We ran r²SCAN on Ba3Au4Sn4(101) surface (space group No. 71) and found that its E_vac − EF is 2.66 eV.
When dimagnesium silicide(111) surface (space group No. 225) is calculated with r²SCAN, the E_surf is 0.67 J/m^2.
We ran G0W0 from HSE06 with spin-orbit coupling on Ti5O2 (space group No. 15) and found that its signed inversion gap at the G0W0 level (negative when bands are inverted) is 0.40 eV and its energy margin of the class assignment at the G0W0 level is 0.40 eV.
We ran r²SCAN on Sc4Hf3O12 (space group P-1) and found that its bulk modulus B is 196 GPa.